Calculations on S(O)-V(Si) in low quartz (silicon(IV) oxide) (defect charge 0, C1 point symmetry) with RPBE at r2SCAN's lattice (remark: the defect's name may not fit its relaxed structure) yield a mean separation of the defect's sulfur atom from 2 neighbouring oxygen atoms of 1.629 angstrom.